Computed values

| crystal | case | functional | remark | result |
|---|---|---|---|---|
| bare Ru(0001) | reaction RuO4 → RuO3* + O* at a full inhibitor layer of butyl(dimethylamino)dimethylsilane (bound by SiMe2(nBu)(NMe2) → SiC8H20N* + ½ H2; 1.9 per nm²), less one molecule per cell,, 1.57 nm² cell | r2SCAN+rVV10 | an unconfirmed saddle | reacting Ru-O distance at the transition state (shorter of two) 2.04 Å; reacting Ru-O distance at the transition state (longer of two) 2.32 Å |
| amorphous Ta₂O₅ with 4.7 OH/nm² | reaction Ru(tmm)(CO)3 → Ru(tmm)(CO)2* + CO (Ru(tmm)(CO)3 = tricarbonyl(trimethylenemethane)ruthenium) at a full inhibitor layer of acetylacetone (enol) (bound by Hacac + OH* → C5H7O2* + H2O; 3.1 per nm²), 1.27 nm² cell | r2SCAN+rVV10 | an unconfirmed saddle; one patch of a glass that a learned potential made; the slab has a lower form | reacting Ru-O distance at the transition state 3.60 Å; reacting Ru-C distance at the transition state 2.89 Å |
| clean (001) surface of C54-type TiSi₂ | reaction [C4H10O3P]* + Ru(tmm)(CO)3 → [C4H10O3P]Ru(tmm)(CO)2* + CO (Ru(tmm)(CO)3 = tricarbonyl(trimethylenemethane)ruthenium) at a full inhibitor layer of butylphosphonic acid (bound by BuPO3H2 → PC4H10O3* + H*; 3.8 per nm²), less one molecule per cell,, 1.57 nm² cell | r2SCAN+rVV10 | an unconfirmed saddle; the slab has a lower form | reacting Ru-O distance at the transition state 2.72 Å; reacting Ru-C distance at the transition state 2.84 Å |
| wurtzite-structure (B4) CoO(0001) with 5.7 bridging OH per nm², standing in for the native oxide of cobalt | reaction [C2H3O2]* + Ru(tmm)(CO)3 → [C2H3O2]Ru(tmm)(CO)2* + CO (Ru(tmm)(CO)3 = tricarbonyl(trimethylenemethane)ruthenium) at a full inhibitor layer of acetic acid (bound by AcOH + OH* → C2H3O2* + H2O; 5.7 per nm²), less one molecule per cell,, 1.40 nm² cell | r2SCAN+rVV10 | an unconfirmed saddle | reacting Ru-O distance at the transition state 2.69 Å; reacting Ru-C distance at the transition state 2.85 Å |
| bare (0001) face of cobalt | reaction [C2H5O]* + Ru(EtCp)2 → EtCp* + [C2H5O]Ru(EtCp) (Ru(EtCp)2 = bis(ethylcyclopentadienyl)ruthenium) at a full inhibitor layer of ethanol (bound by EtOH → C2H5O* + ½ H2; 5.4 per nm²), 1.47 nm² cell | r2SCAN+rVV10 | an inhibitor lifts off the surface, over an unknown barrier; an unconfirmed saddle | reacting Ru-O distance at the transition state 2.61 Å; reacting Ru-C distance at the transition state (shortest of 5) 2.17 Å; reacting Ru-C distance at the transition state (longest of 5) 2.53 Å; reacting C-Co distance at the transition state 3.19 Å |
| bare (111) face of copper | reaction RuO4 → RuO3* + O* at a full inhibitor layer of methanethiol (bound by MeSH → CH3S* + ½ H2; 6.1 per nm²), 1.48 nm² cell | r2SCAN+rVV10 | - | reacting Ru-O distance at the transition state 2.49 Å; reacting Ru-Cu distance at the transition state 2.81 Å; reacting O-Cu distance at the transition state 2.14 Å |
| Cu2O(100) with 5.6 bridging OH per nm² (a model of copper's native oxide) | reaction Ru(tmm)(CO)3 → Ru(tmm)(CO)2* + CO (Ru(tmm)(CO)3 = tricarbonyl(trimethylenemethane)ruthenium) at a full inhibitor layer of 3-hexyne (bound by hexyne + H* → C6H11*; 2.8 per nm²), 1.43 nm² cell | r2SCAN+rVV10 | an unconfirmed saddle | reacting Ru-O distance at the transition state 2.91 Å; reacting Ru-C distance at the transition state 2.90 Å |
| methylated a-SiO₂ slab modeling SiOCH, bearing 2.8 Si-CH₃ groups and 1.4 OH groups per nm² | reaction [C2H3O2]* + Ru(acac)3 → acac* + [C2H3O2]Ru(acac)2 (Ru(acac)3 = tris(acetylacetonato)ruthenium) at a full inhibitor layer of acetic acid (bound by AcOH + OH* → C2H3O2* + H2O; 0.7 per nm²), 1.45 nm² cell | r2SCAN+rVV10 | an unconfirmed saddle; one patch of a glass that a learned potential made; the slab may have a lower form | reacting Ru-O distance at the transition state (shortest of 3) 2.02 Å; reacting Ru-O distance at the transition state (longest of 3) 3.05 Å; reacting O-Si distance at the transition state (shorter of two) 1.94 Å; reacting O-Si distance at the transition state (longer of two) 1.95 Å |